First-principles data

## Ru(dmpd)2* → Ru(CH₃C(CH₂)CHC(CH₂)CH₂)(dmpd)* + H* step on a ruthenium(10-15) surface precovered with 5.9 CO per nm², 1.69 nm² cell, dmpd: 2,4-dimethylpentadienyl
r2SCAN+rVV10//rev-vdW-DF2 results
remark: the same calculation in rev-vdW-DF2 missed its lab check on clean surfaces' barriers; any barrier to entering the layer is left out
energy of the transition state relative to the gas-phase reactant: -3.82 eV